Calculated properties

Calculations on La-doped polar orthorhombic HfO$_{2}$ (Pca2₁) with La on 6.25% of cation sites and charge-compensating vacancies on 1.56% of O sites (Hf$_{30}$La$_{2}$O$_{63}$ SQS supercell, one configuration, matched to the polar phase's (001) plane at +1% biaxial strain, own lowest-energy orientation) with r²SCAN+rVV10 yield a mean net Bader charge of La of 2.14 e, a mean net Bader charge of Hf of 2.73 e and a mean net Bader charge of O of -1.37 e.